DFT results

r2SCAN+rVV10//rev-vdW-DF2 predicts that the splitting of surface-bound BOC(CH3)(CHC(CH3)(O)) into surface-bound acac and one B adatom on the (10-15) face of Ru (acac: acetylacetonate) (remark: the same calculation in rev-vdW-DF2 missed its lab check) has an E_TS − E_IS, with the adsorbed reactant as initial state of 0.81 eV.